{"formula": "cubic TaPtAl", "sg": "F-43m, No. 216", "case": "(331) slab", "xc": "r2SCAN", "remark": "may be polar", "E_surf [J m-2]": 2.50}
{"formula": "trigonal AgScTi2Te6", "sg": "P-31m, No. 162", "case": "(0001) slab", "xc": "the study of adsorption in HSE06 (starting from r2SCAN's structures)", "DFT-HSE06 adsorption energy of atomic hydrogen [eV]": 0.93, "CO adsorption energy (HSE06) [eV]": -0.58, "HSE06 adsorption energy of H relative to that of CO [eV]": 1.51}
{"formula": "cubic stannous telluride", "case": "(100) slab", "xc": "r2SCAN+rVV10", "E_surf [J m-2]": 0.34}
{"formula": "Ac4Cu2Te3", "sg": "C2/m", "case": "(113) surface", "xc": "r2SCAN", "workfunction [eV]": 2.57}